{"compound": "trigonal YScInN3", "space_group": "P3m1, trigonal", "method": "SevenNet-l3i5 (machine-learned potential)", "bulk modulus K [GPa]": 180}
{"compound": "trigonal In2GaSbAs2", "space_group": "P3m1, trigonal", "method": "PBE", "mean density of states in a window of roughly ±0.2 eV centred on EF [states/eV per atom]": 0.070}
{"compound": "tetragonal Sr2TiTaO6", "space_group": "P4/mmm, tetragonal", "system": "+3% [100] uniaxial strain", "method": "PBE", "atomic volume [Å3/atom]": 13.2}
{"compound": "orthorhombic TiGeSi", "space_group": "Fdd2, orthorhombic", "method": "PET-MAD-S 1.6 (machine-learned potential)", "atomic volume [Å3/atom]": 14.8}
{"compound": "trigonal HfZrTiS6", "space_group": "P3m1, trigonal", "method": "r2SCAN", "mean density of states in a window of roughly ±0.2 eV centred on EF [states/eV per atom]": 0.256}
{"compound": "Fe12Pt3Pd", "space_group": "I4/mmm", "method": "EAM (force field)", "bulk modulus K [GPa]": 152}
{"compound": "ZrO2", "space_group": "P42/nmc", "system": "-3.6% biaxial strain in the (001) plane, other dimensions held", "method": "PBE", "lowest zone-centre optic mode frequency (negative when imaginary) [cm^-1]": 151.7}
{"compound": "trigonal BiAsPI", "space_group": "P3m1, trigonal", "system": "pressure: 2 GPa", "method": "CHGNet 0.3.0 (machine-learned potential)", "atomic volume [Å3/atom]": 27.7}
{"compound": "ordered AlSe0.5S0.5", "system": "sheet", "method": "PBEsol", "E_f [eV atom⁻¹]": -0.75}
{"compound": "cubic ordered LaSb0.25As0.75", "space_group": "Pm-3m, cubic", "method": "PBE", "remark": "doubtful", "Voigt–Reuss–Hill shear modulus [GPa]": 36.94, "modulus of elasticity (Hill average) [GPa]": 92.43, "elastic stiffness c11 [GPa]": 143.6, "elastic stiffness c12 [GPa]": 20.97, "elastic stiffness c44 [GPa]": 25.99, "νH": 0.251}
{"compound": "monoclinic W2MoGeSi5", "space_group": "Cm, monoclinic", "system": "+1.5% [001] uniaxial strain", "method": "PBE", "distance from Ge to its farthest first-shell neighbor [Å]": 2.704, "mean lateral strain ε_lat [%]": -0.293}
{"compound": "Sn2SbAuTe5", "space_group": "P3m1", "method": "LDA", "E_f [eV atom⁻¹]": -0.12}
{"compound": "InAl3N4", "space_group": "P3m1", "method": "PBE", "lowest zone-centre optic mode frequency (negative when imaginary) [cm^-1]": 93.87, "⟨ε∞⟩": 5.393}
{"compound": "tetragonal PbSn4SeTe4", "space_group": "I4/mmm, tetragonal", "system": "(001) in-plane biaxial strain of +1%", "method": "PBEsol", "lattice constant a [Å]": 4.463, "lattice parameter c [Å]": 31.25, "ρ [g cm⁻³]": 6.783, "⟨dNN⟩ [Å]": 3.092, "shortest bond length from Se to its first coordination sphere [Å]": 2.990, "distance from Se to its farthest first-shell neighbor [Å]": 3.156}
{"compound": "orthorhombic iron diantimonide", "space_group": "Pnnm, orthorhombic", "method": "PBEsol", "largest atomic spin magnetic moment [μ_B]": 1.281}
{"compound": "trigonal titanium dioxide", "space_group": "P3121, trigonal", "system": "+0.5% [11-20] uniaxial strain", "method": "r2SCAN", "lattice constant a [Å]": 5.711, "lattice parameter c [Å]": 6.258, "ρ [g cm⁻³]": 2.243, "⟨dNN⟩ [Å]": 1.809, "shortest bond length from Ti to its first coordination sphere [Å]": 1.808, "distance from Ti to its farthest first-shell neighbor [Å]": 1.810, "observed": "unstrained TiO2 (tetragonal): density 4.23 g/cm³ (298 K)"}